DFT (PBEsol) gives CoCuGe (P-62m, #189) a lowest optical phonon at the zone centre (negative if imaginary) of 123.2 cm⁻¹.

EAM (force field) gives AgZrPd2 (P63/mmc) a lowest optical phonon at the zone centre (negative if imaginary) of 47.51 cm⁻¹.

rigid-ion Morse (force field) gives Ti2Al2O7 (Fd-3m, #227) a lowest optical phonon at the zone centre (negative if imaginary) of -195.2 cm⁻¹.

MACE-MPA-0 (machine-learned potential) predicts that VTaO4 (Pmn21, #31) has a lowest optical phonon at the zone centre (negative if imaginary) of 56.89 cm⁻¹.

PET-OMAD-S (machine-learned potential) gives V3W4 (R-3) a lowest optical phonon at the zone centre (negative if imaginary) of 125.7 cm⁻¹.

PET-OMat-S (machine-learned potential) predicts that Nb3Co8Zn (P3m1) has a lowest optical phonon at the zone centre (negative if imaginary) of 71.48 cm⁻¹.

SevenNet-0 (machine-learned potential) predicts that InGaAlSb3 (Cm) (+1.5% uniaxial strain along [001]) has a lowest optical phonon at the zone centre (negative if imaginary) of 48.70 cm⁻¹.

DFT (PBEsol) predicts that YRbS2 (R-3m, #166) ([11-20], [0001] shear strain component = +1.2%) has a lowest optical phonon at the zone centre (negative if imaginary) of 75.29 cm⁻¹.

PET-OMAD-S (machine-learned potential) gives RbBaP (F-43m) a lowest optical phonon at the zone centre (negative if imaginary) of 92.23 cm⁻¹.

MACE-MPA-0 (machine-learned potential) predicts that ZrCo3Al2 (P4/mmm) has a lowest optical phonon at the zone centre (negative if imaginary) of 103.7 cm⁻¹.

vdW-DF-cx predicts that LaLi3Al2 (P6/mmm) has a lowest optical phonon at the zone centre (negative if imaginary) of 84.07 cm⁻¹.

DFT-LDA predicts that Zn2InBi2 (I4/mmm) has a lowest optical phonon at the zone centre (negative if imaginary) of 45.95 cm⁻¹.